DFT results

Hf<sub>2</sub>Zr<sub>3</sub>N<sub>4</sub> (space group #164), (10-11) facet, 8.2-Å-thick slab | DFT-PBEsol | N(E) within ~0.2 eV of E<sub>F</sub>: 0.437 states/eV per atom
Y<sub>6</sub>Rh<sub>5</sub>Pd (space group #65), neutral rhodium vacancy (V<sub>Rh</sub>) (site 2 of 3), 36-atom supercell, elemental reference states | PET-OMat-S (machine-learned potential) | defect formation energy: 1.61 eV
Ge<sub>4</sub>SeTe<sub>3</sub> (space group #8), bromine substituting for selenium (Br<sub>Se</sub>), 1 out of 4 | DFT-HSE06 (remark: doubtful: it includes the strain energy of another functional's geometry) | energy of substitution: 0.77 eV
GaAl<sub>2</sub>N<sub>2</sub>P (space group #156), (11-20) facet, 6.7-Å-thick slab | DFT-r2SCAN | E<sub>vac</sub> − E<sub>VBM</sub>: 5.21 eV
Co<sub>6</sub>Hf<sub>2</sub>ZrSi<sub>6</sub> (space group #12), neutral zirconium-on-hafnium antisite (Zr<sub>Hf</sub>), supercell of 30 atoms | DFT-r2SCAN | N(E) within ~0.4 eV of E<sub>F</sub>: 0.481 states/eV per atom
BaSrAl4 (space group F-43m), K substituting for Sr, 1 in 4 | HISS+SOC | N(E) within ~0.4 eV of E<sub>F</sub>: 0.434 states/eV per atom
AlB<sub>2</sub>, (10-11)-oriented slab, thickness of about 10 Å, with substitution of the outermost Al by Ti | PBEsol+DMFT | largest paramagnetic-state d-shell local moment at long times: 0.211 μ_B | maximum short-time (τ = 0) d-shell moment: 1.548 μ_B | quasiparticle mass renormalisation: 1.148
BaMgSe<sub>2</sub>O<sub>8</sub> (space group #148) | DFT-HSE06 | calculated bandgap energy: 5.96 eV
BaSrPtSi, (11-20)-oriented slab, thickness t ≈ 11 Å (ordered-cell indices), K substitution at the outermost Ba sites | DFT-PBEsol | ⟨d<sub>NN</sub>⟩: 2.756 Å | vertical distance between the top and bottom atoms: 9.391 Å | shortest interatomic distance between a substituted site and the remainder of the film: 3.385 Å
CaRh<sub>2</sub>GaGe (space group #129) | PET-OMAD-S (machine-learned potential) | bulk modulus K: 120 GPa
IrPdNi2Si2 (space group P4mm), neutral Pd-on-Ir antisite, 24-atom cell, from the pure elements | DFT-r2SCAN | defect formation energy: -0.59 eV
Li<sub>5</sub>CuO<sub>4</sub>, (100)-oriented slab, thickness ≈ 10 Å, indices referred to the ordered cell | DFT-HSE06 | E<sub>vac</sub> − E<sub>CBM</sub>: 2.54 eV
Na<sub>2</sub>CdSiSe<sub>3</sub>S (space group #8) | TASK (remark: doubtful) | effective mass of electrons: 0.71 m0
Ba<sub>2</sub>Cu<sub>4</sub>Zn<sub>5</sub> (space group #12) | DFT-PBEsol | cell volume per atom: 19.6 Å3/atom
Cs<sub>3</sub>NaPb<sub>4</sub> (space group #11), antimony substituting for lead (Sb<sub>Pb</sub>) (5-fold site), 1 out of 16 | DFT-r2SCAN | calculated max. energy gap near E<sub>F</sub>: 0.209 eV | calculated energy gap between occupied and unoccupied states: 0.000 eV
Cs<sub>2</sub>Li<sub>2</sub>TiSe<sub>4</sub> (space group #21) | MACE-MPA-0 (machine-learned potential) | cell volume per atom: 32.2 Å3/atom